Calculated properties

According to SevenNet-l3i5 (machine-learned potential), the (0 0 1) facet of Fe₃Si₄ (iron silicide) (C2/m, no. 12) (13.3 Å slab) has a surface energy σ of 2.22 J/m2.

According to DFT-LDA, the (1 1 0) facet of Li₂ZnSi (lithium zinc silicide) (F-43m, no. 216) (8.5 Å slab) (remark: doubtful: it includes the strain energy of another functional's geometry) has a surface energy σ of 0.94 J/m2.

According to BEEF-vdW, the (0 0 1) facet of β-TiCu₄ (19.2 Å slab) (remark: doubtful: it includes the strain energy of another functional's geometry) has a surface energy σ of 1.67 J/m2.

At the HSE06 hybrid DFT level, the (0 0 1) facet of Mg₂CuAs₂O₈ (P-1, no. 2) (6.2 Å slab) shows a surface energy σ of 0.39 J/m2.

At the HSE06 hybrid DFT level, the (0 1 0) facet of La-Co-Ga compound La₃Co₂Ga₃ (C2/m, no. 12) (6.5 Å slab) (remark: doubtful: it includes the strain energy of another functional's geometry) shows a surface energy σ of 1.29 J/m2.

According to HSE06 hybrid DFT, the (1 0 0) facet of ordered InP₀.₈Sb₀.₂ (Imm2, no. 44) (8.5 Å slab) has a surface energy σ of 0.56 J/m2.

At the GGA-PBEsol level, the (10-11) facet of Ag-Cu compound AgCu₈ (R-3, no. 148) (3.8 Å slab) shows a surface energy σ of 1.91 J/m2.

At the EAM (force field) level, the (11-20) facet of Ti-Pt-Ni-Al compound Ti₂PtNiAl₂ (P-6m2, no. 187) (6.5 Å slab) shows a surface energy σ of 1.30 J/m2.

At the HSE12s level, the (10-10) facet of ScCoGe (scandium cobalt germanide) (P-62m, no. 189) (22.0 Å slab) (remark: doubtful: it includes the strain energy of another functional's geometry) shows a surface energy σ of 2.16 J/m2.

According to r2SCAN meta-GGA, the (0 1 0) facet of Pt-Ni-Al compound PtNi₅Al₆ (Cmmm, no. 65) (6.2 Å slab) has a surface energy σ of 1.76 J/m2.

At the GGA-PBEsol level, the (0 0 1) facet of PbO₂ (lead oxide) (Pnma, no. 62) (8.5 Å slab) (remark: doubtful: the cells may differ in a second way, such as a distortion that only some of them made, so their differences needn't come from the stated change) shows a surface energy σ of 0.98 J/m2.

According to HSE06 hybrid DFT, the (11-20) facet of Cu-In-Sn compound CuInSn (R-3m, no. 166) (4.5 Å slab) (remark: doubtful: it includes the strain energy of another functional's geometry) has a surface energy σ of 0.60 J/m2.

According to r2SCAN meta-GGA, the (1 1 0) facet of SrCuMnSe₃ (strontium copper manganese selenide) (Cmcm, no. 63) (11.2 Å slab) has a surface energy σ of 0.44 J/m2.

According to r2SCAN meta-GGA, the (1 1 0) facet of Sr-Ni-In compound SrNi₂In₂ (C2/m, no. 12) (11.4 Å slab) has a surface energy σ of 0.99 J/m2.

At the r2SCAN meta-GGA level, the (001) surface of Zr2Nb2C3 (C2/m) (16.0 Å film) shows a surface energy σ of 2.30 J/m2.

At the r2SCAN meta-GGA level, the (0 0 1) facet of MgNb₂S₄ (magnesium niobium sulfide) (Pnnm, no. 58) (8.4 Å slab) shows a surface energy σ of 1.59 J/m2.

At the GGA-PBEsol level, the (1 0 0) facet of In₄AlP₄Sb (Imm2, no. 44) (8.4 Å slab) shows a surface energy σ of 0.63 J/m2.

At the GGA-PBEsol level, the (100) surface of CrB-type NbB (Cmcm) (9.8 Å film) shows a surface energy σ of 4.17 J/m2.

According to HSE06 hybrid DFT, the (11-20) surface of MgScIr2Ga2 (P-3m1) (4.3 Å film) (remark: doubtful: it includes the strain energy of another functional's geometry) has a surface energy σ of 1.62 J/m2.

According to HSE06 hybrid DFT, the (0 1 0) facet of MgCd₂SSe₂ (Cmc2₁, no. 36) (3.6 Å slab) has a surface energy σ of 0.30 J/m2.

According to vdW-DF3-opt1, the (1 1 0) facet of ordered Ta₀.₅Nb₀.₅W (P4/mmm, no. 123) (4.5 Å slab) (remark: doubtful: it includes the strain energy of another functional's geometry) has a surface energy σ of 3.10 J/m2.

According to r2SCAN meta-GGA, the (10-10) surface of Fe2Ge (P-62m) (11.4 Å film) has a surface energy σ of 1.57 J/m2.

At the optB88-vdW level, the (1 1 0) facet of Zr-Au-Ag compound Zr₂AuAg (P4mm, no. 99) (4.9 Å slab) (remark: doubtful: it includes the strain energy of another functional's geometry) shows a surface energy σ of 1.55 J/m2.

According to DFT-LDA, the (1 0 0) facet of stannite Cu₂HgGeTe₄ (I-42m, no. 121) (9.2 Å slab) (remark: doubtful: it includes the strain energy of another functional's geometry) has a surface energy σ of 0.66 J/m2.

According to DFT-LDA, the (11-20) facet of MgPb₂Sn₂S₅ (magnesium lead tin sulfide) (R3m, no. 160) (8.0 Å slab) (remark: doubtful: it includes the strain energy of another functional's geometry) has a surface energy σ of 0.55 J/m2.

At the MACE-MPA-0 (machine-learned potential) level, the (10-10) surface of Zr2Ni4GaSb (P-3m1) (3.6 Å film) shows a surface energy σ of 2.19 J/m2.

At the GGA-PBEsol level, the (11-20) facet of hexagonal close-packed Sn (10.1 Å slab) shows a surface energy σ of 0.50 J/m2. Experimentally, Sn (I41/amd) has a mean surface energy of 0.685 J/m² (at the melting point).

At the HSE06 hybrid DFT level, the (10-10) facet of Nb-Zn-Al compound Nb₂ZnAl₃ (P6₃/mmc, no. 194) (4.4 Å slab) (remark: doubtful: it includes the strain energy of another functional's geometry) shows a surface energy σ of 2.08 J/m2.

According to HSE06 hybrid DFT, the (1 1 0) facet of Mg-Sc-Zr compound MgScZr₂ (P4mm, no. 99) (8.9 Å slab) (remark: doubtful: it includes the strain energy of another functional's geometry) has a surface energy σ of 1.37 J/m2.

At the r²SCAN+rVV10+SOC level, the (1 0 0) facet of In₂Ga₃PAs₄ (Imm2, no. 44) (8.2 Å slab) (remark: doubtful: it includes the strain energy of another functional's geometry) shows a surface energy σ of 0.77 J/m2.

At the GGA-PBEsol level, the (0 1 0) facet of CoSi (cobalt silicide) (P2₁/c, no. 14) (8.7 Å slab) shows a surface energy σ of 2.31 J/m2.

At the r²SCAN+rVV10 level, the (1 0 1) facet of Ti-Co-Cu compound Ti₄Co₅Cu (P4/mmm, no. 123) (8.7 Å slab) (remark: doubtful: it includes the strain energy of another functional's geometry) shows a surface energy σ of 2.45 J/m2.